Calculated properties

hydroxylated (101) face of α-cristobalite SiO2 with 4.9 OH nm⁻² present as single silanols, band of the bend of OH bonded to Hf (one mode per cell) at the reacting site after the step O-Hf(OMe)3* + H2O → O-Hf(OH)(OMe)2* + MeOH (earlier: Hf(OMe)4 monomer binds at O-H and loses OMe as MeOH), 1.6 nm² supercell
functional: r2SCAN+rVV10
remark: not checked against measurements; the product may have lower forms; less sure, as it couples to atoms that were held
IIR per cell (E ⊥ surface): 6.7 km/mol

alpha-alumina (space group R-3c), complex formed by Cl replacing O and C replacing Al, charge +1, C1 symmetry, local vibrational mode: the highest of 3, mainly a stretch of O-C
functional: HSE06 at r2SCAN's lattice
remark: its lab check passed, but had no case like this
harmonic wavenumber ν̃: 1217 1/cm

orthorhombic lead zirconate (space group Pbam), Al replacing Pb, Wyckoff position 4h, coordinated by 8 O at 2.73 Å on average
functional: HSE
displacement of Al from the lattice site in charge state -1: 0.71 angstrom

hydrogen interstitial (H_i) in a-In-W-Zn-O with In:W:Zn = 3:1:2, model 5 (155 atoms/cell)
functional: HISS
remark: a learned potential made the glass; not checked against measurements
conduction band minimum minus the (+1/-1) transition level from the lowest formation energy over sites in each charge state (only the hydride included for -1): 0.09 eV
(+1/-1) charge transition level below the conduction band minimum, between the most stable site of each charge state: 0.89 eV

reaction Pt(CH3)2(cod)* + H* → Pt(CH3)(cod)* + CH4* on Pt(111), cod: 1,5-cyclooctadiene
functional: harmonic transition-state theory on optB88-vdW//rev-vdW-DF2
remark: the same calculation in rev-vdW-DF2 missed its lab check on barriers
common logarithm of the rate constant of the forward reaction in s⁻¹ per site, at 200 °C and unit coverages: 4.4
common logarithm of the rate constant of the forward reaction in s⁻¹ per site, at 300 °C and unit coverages: 5.9
common logarithm of the rate constant of the forward reaction in s⁻¹ per site, at 400 °C and unit coverages: 7.0
common logarithm of the rate constant of the back reaction in s⁻¹ per site, at 300 °C and unit coverages: -1.1

(111) facet of CaF2, ligand transfer F* + AlCl(CH3)2 → CH3* + AlFCl(CH3), which hands CH3 to a top Ca atom (originally bonded to 7 F), surface unit cell of 1.52 nm²
functional: HSE06-D3(BJ)//r2SCAN+rVV10
remark: not checked against measurements
E_ads of the reactant prior to reaction (more negative = stronger binding): -1.92 eV
energy of reaction between the separated reactants and the separated products: 1.18 eV

Ta interstitial in a-Al2O3, charge state +2, averaged over the lowest-energy site in each cell
functional: r²SCAN
remark: this method missed its lab check; a learned potential made the glass
distance from Ta to its nearest neighbor: 1.95 angstrom

elementary step CH3OH(ad) → CH3O(ad) + H(ad) on acac-modified Ru(10-15) (ligand density 1.8 nm⁻²), 1.69 nm² cell, acac: acetylacetonate
functional: harmonic transition-state theory on RPBE//rev-vdW-DF2
remark: the barrier may be too high, as the path starts above the reactants' lowest state; any barrier to entering the layer is left out
log10 γ (reaction probability per gas-phase collision with the surface, no blocking by the layer, 300 °C): -5.6

short-circuited W(110)/wurtzite Al0.67Sc0.33N(0001)/W(110) capacitor, 8 cation planes thick, ordered alloy with zigzag chains of the rarer cation, bcc W strained to fit the film, abrupt single-domain model, with 2/3 N added for each outermost cation at its top interface, at the top electrode
functional: PBEsol on r2SCAN+rVV10 geometries
remark: the same calculation in r2SCAN+rVV10 missed its lab check; an electrode reconstructed; includes any change in the interface's bonding
switching-induced shift of the electron injection barrier (P away from minus toward the electrode): -0.12 eV

a regular Si-Si bond with added 2 H near the interface of SiO2 on Si0.5Ge0.5(001) strained to Si, 1.6 Å into the Si0.5Ge0.5 from interface 1
functional: TASK
remark: one site in one model; shallow levels aren't counted; includes a wider rearrangement of the stack; its depth differs with its charge
stable charge state q for EF anywhere in the Si0.5Ge0.5 band gap: 0.00 e

Na-doped, O-deficient tetragonal ZrO2 (P42/nmc) with Na on 6.25% of cation sites and compensating vacancies on 4.69% of O sites, unstressed, disorder represented by a single Zr30Na2O61 quasirandom cell
functional: HSE
remark: not checked against measurements; the tetragonal cell is distorted, and is tetragonal only on average
smallest of the three pseudocubic lattice parameters: 5.097 angstrom
pseudocubic lattice parameter bpc, with apc ≤ bpc ≤ cpc: 5.107 angstrom
length of the longest pseudocubic cell edge: 5.158 angstrom

β-Si3N4 (0001) with surface densities of 6.0 nm⁻² for NH2 and 6.0 nm⁻² for NH, Si atom (in a molecule with no bond to the surface; bonded to H and 3 N) of intact adsorbed SiH(NMe2)3, coverage = 0.67/nm2
functional: r2SCAN+rVV10
d(Si–H): 1.50 angstrom
d(Si–N): 1.72 angstrom
height h above the top non-H atom of the adsorbate-free slab: 3.5 angstrom

a free-standing (001) film of 6 cation layers cut from monoclinic (P21/c) Hf0.5Zr0.5O2, Hf and Zr in alternate planes, 2×1 cell, bare, doped with 1 Mg for Hf and 1 O vacancy per 53 Å² cell, dopants in the middle layers
functional: r2SCAN+rVV10
remark: not checked against measurements; its sign can depend on which middle layer the dopants took
doping-induced change in the work function difference between faces (initially higher vacuum-level face minus initially lower): 0.29 eV

thermal ALD of Cu on Cu(111) from [Cu(iPr-amd)]2, then chd, doses: 10 Pa for 2 s then 100 Pa for 10 s, with 5 s purges, chd: 1,3-cyclohexadiene, iPr-amd: N,N'-diisopropylacetamidinate
functional: a mean-field microkinetic model on RPBE//rev-vdW-DF2 (worse than guessing on published processes)
remark: this model missed its lab check; the precursor already loosens a ligand as it lands; the model has no sink for the precursor's carbon, so any that stays limits growth; no growth of Cu; that may be false, as this functional puts deposition too far uphill
net Cu deposition per ALD cycle at 100 °C: 0.00 atoms/nm²
net Cu deposition per ALD cycle at 200 °C: 0.00 atoms/nm²
net Cu deposition per ALD cycle at 300 °C: 0.00 atoms/nm²

thermal ALD of Ir on Ir(211) using Ir(hfac)(CO)2 followed by O2, doses: 10 Pa for 2 s then 100 Pa for 10 s, with 5 s purges, hfac: hexafluoroacetylacetonate
functional: a mean-field microkinetic model on r2SCAN+rVV10//rev-vdW-DF2 (worse than guessing on published processes)
remark: this model missed its lab check; every site acts as a step edge in the model; the precursor already loosens a ligand as it lands; the model has no sink for the precursor's carbon, so any that stays limits growth; crowding rests on a rough rule; self-limited growth
net Ir deposition per ALD cycle at 400 °C: 4.5 atoms/nm²

HZO (space group Pc), N interstitial defect, total magnetic moment 0 μB for q = +1 and 1 μB for q = 0
functional: HISS
remark: this method missed its lab check
(0/+) donor level above the valence band: 2.74 eV
(0/+) donor level below the conduction band: 3.76 eV

H-terminated diamond(100)-(2×1), one H per dimer atom, etch step (*C)2(*CH)CH + HF(g) → (*C)2CHF + *CH2 (HF breaking the C-C dimer bond), 1.01 nm² supercell
functional: rev-vdW-DF2//r2SCAN+rVV10
remark: not checked against measurements
E_ads = E(surface + reactant) − E(surface) − E(reactant): -0.13 eV
energy of the product state with respect to the non-interacting reactants: 1.52 eV

Si0.5Ge0.5(100)-(2×1) slab whose dimer atoms each carry one Cl, surface Si atom (bonded to 2 Si and Ge, and to Cl of the adsorbate; 3.4 Å below the adsorbate-free surface's top heavy atom) beside reacted Cl2 (split into 2 × Cl (on Si)), coverage = 0.82/nm2
functional: r2SCAN ΔSCF on r2SCAN+rVV10 geometries
remark: one random arrangement of the alloy; other products may be lower
binding energy Eb of the silicon 2p3/2 level with respect to the vacuum level of the surface without adsorbates (calibrated to one measured line): 106.13 eV
Si 2p3/2 CLS relative to the substrate component: 0.83 eV
initial-state Si 2p3/2 chemical shift referenced to the substrate signal: 0.67 eV
final-state (screening) contribution to the Si 2p3/2 binding energy shift from the substrate line: 0.16 eV

thermal ALD of ZrAl3 on Al-terminated D023-ZrAl3(110) from Zr(CH3O)(MeCp)2(CH3), then Al(C2H5)3, doses: 10 Pa for 2 s then 100 Pa for 10 s, with 5 s purges
functional: a mean-field microkinetic model on optB88-vdW//rev-vdW-DF2 (worse than guessing on published processes)
remark: this model missed its lab check; the model has no sink for the precursor's carbon, so any that stays limits growth; no growth of ZrAl3, with solid ZrC favoured; that may be false, as this functional puts deposition too far uphill
net Al deposition per ALD cycle at 100 °C: 0.00 atoms/nm²
net Zr deposition per ALD cycle at 100 °C: 0.00 atoms/nm²

HfO2 (space group Pca21), N on O's site next to Ta on Hf's site, charge +1, spin 1/2, on the O site with 3 Hf at a mean 2.10 Å, about C1 symmetry, nucleus: Hf with 6 O at 2.03 to 2.24 Å and 1 N at 2.25 Å, 2.25 Å from the atom with the most spin
functional: HSE
remark: hardly checked against measurements for such a metal; the electron may be partly the host's own; the isotropic part lacks core polarization
¹⁷⁷Hf Fermi contact hyperfine interaction: -14.8 MHz
¹⁷⁷Hf dipolar HFC A_dip (A∥ = A_iso + 2A_dip): -0.58 MHz

intermediate of the gas-phase ligand exchange Zr(N(CH3)2)4 + AlCl3 → Zr(N(CH3)2)3Cl + Al(N(CH3)2)Cl2, singlet, not on the pathway, new bonds present alongside those to be cleaved
functional: ωB97M-V//ωB97X-D3(BJ)
remark: not checked against measurements
H_rel (298 K, separated reactants as zero): -218.1 kJ/mol

cubic scandium trialuminide (space group Pm-3m), L12 phase, uniaxially compressed along [110] with the remaining stresses relaxed to zero
functional: r²SCAN
remark: past the first instability in r2SCAN
lateral strain ε_lat parallel to [001] at 18% axial shortening: 3.3 %
lateral strain ε_lat parallel to [001] at 20% axial shortening: 4.0 %
lateral strain ε_lat parallel to [001] at 22% axial shortening: 4.9 %
lateral strain ε_lat parallel to [001] at 24% axial shortening: 5.5 %
lateral strain ε_lat parallel to [001] at 26% axial shortening: 5.9 %
lateral strain ε_lat parallel to [001] at 28% axial shortening: 6.8 %

TiSi2 (space group Fddd), randomly placed Rh atoms on Ti sites, 11.9 per 100 lattice sites, or 36% of the Ti sites
functional: r2SCAN on PBEsol geometries
g(EF), electronic density of states per atom at the Fermi level: 0.32 states/(eV atom)

single Ta atom adsorbed on the Co(0001) surface at a biaxial tensile strain of 3%
functional: transition-state theory on r2SCAN+rVV10 with RPBE's prefactor
remark: not checked against measurements
adatom hop rate per path along the easy diffusion direction at 25 °C: 2e+07 s⁻¹
adatom hop rate per path along the easy diffusion direction at 100 °C: 2.1e+08 s⁻¹
adatom hop rate per path along the easy diffusion direction at 250 °C: 3e+09 s⁻¹
adatom hop rate per path along the easy diffusion direction at 400 °C: 1.3e+10 s⁻¹

clean CoSi2(111) (Si-Co-Si trilayer at the surface) after uptake of 12.8 S/nm², reaction 1/2 S2(g) → S(surface), surface unit cell of 1.10 nm²
functional: rev-vdW-DF2//r2SCAN+rVV10
remark: not checked against measurements; a rebuilt layer, which a real surface needn't reach
coverage-averaged reaction energy, 0 → this coverage: -1.66 eV
coverage-averaged reaction energy, 8.2 nm⁻² → this coverage: -1.09 eV

initially adsorbate-free Al(111) slab with O added at an areal density of 1.2 nm⁻², recoil ejection of AlO from the surface, kick along the outward normal to the group AlO as a whole with ligands that it shared with its neighbours, which has 9 Al-Al and 2 O-Al bonds to the surface and whose Al lies 0.76 Å below the highest atom, 0.83 nm² cell at 0 K
functional: r²SCAN
remark: this method missed its lab check on differences between elements' cohesive energies
rigid separation energy of neutral AlO from the surface (no atoms relaxed): 6.69 eV

isolated Co(ads) on biaxially strained Au(111) (ε = −1.5%, compressive)
functional: transition-state theory on r2SCAN+rVV10
remark: not checked against measurements
adatom hop rate per path along the easy diffusion direction at 25 °C: 7.5e+10 s⁻¹

gas-phase abstraction Co(EtCp)2 + CH3 → Co(cyclo[C(CHCH3)CHCHCHCH])(EtCp) + CH4
functional: r2SCAN-D4//ωB97X-D3(BJ)
remark: the same calculation in ωB97M-V missed its lab check on transition metals' reaction enthalpies
reaction enthalpy ΔHr (298 K): -69.9 kJ/mol

amorphous Al2O3 between TiN(001) electrodes, Ti atom (bonded to 1 H at 1.92 Å and 5 N at 2.04 to 2.16 Å; bonded to the added H; 1.9 Å into the electrode from the electrode's outer plane) at interstitial H (3.6 Å into the electrode from the electrode's outer plane) in a stack
functional: LAK ΔSCF on r2SCAN geometries
remark: atoms' shifts narrowly missed their lab check; one small model of the interface; the stack has a lower, rebuilt form
Ti 2p binding energy shift with respect to the same atom without the defect: -0.20 eV

wurtzite AlN with Ca on 8.33% of the cation sites and Zr on 8.33% of the cation sites, (0001) film at -2% biaxial strain, one quasi-random Al40Ca4Zr4N48 cell, lowest unconstrained path found for polarization reversal in 48 formula units
functional: r2SCAN+rVV10
remark: not checked against measurements
energy barrier to polarisation reversal, ΔEb: 79.9 meV per formula unit

amorphous indium zinc oxide with an atomic In:Zn ratio of 2:1, In atom (bonded to 5 O; 3.95 Å from the defect) at interstitial H (charge -1; as H on metal; nearest metals Zn at 1.6 Å, Zn at 1.8 Å, Zn at 2.9 Å, In at 2.9 Å and In at 3.1 Å)
functional: r²SCAN
remark: not checked against measurements; a learned potential made the glass; usually not the lowest form at this charge; without the cell's charged background, about 0.2 eV higher per unit of positive charge; with the core hole its sign may differ
initial-state contribution to the In 1s binding energy shift from the average over In atoms in the defect-free film: -0.08 eV
initial-state In 1s core-level binding energy shift relative to the same atom in the defect-free structure: -0.04 eV

SiO2 film on the GaN(1-100) substrate, Ga atom (bonded to 1 H at 1.54 Å and 3 N at 1.96 to 2.01 Å; bonded to the added H; 0.7 Å into the GaN from the interface) at an N vacancy with added 2 H (charge +1; 0.3 Å into the amorphous SiO2 from the interface) in a stack
functional: HSE06 ΔSCF
remark: atoms' shifts narrowly missed their lab check; one small model of the interface; atoms move off their sites; a lower structure may be missing
Ga 2p binding energy shift with respect to the same atom without the defect: 0.06 eV